Bi1 Ca1 H1 Mg1 (P4/nmm) was studied in DFT-r2SCAN, where its formation enthalpy equals -0.64 eV/atom.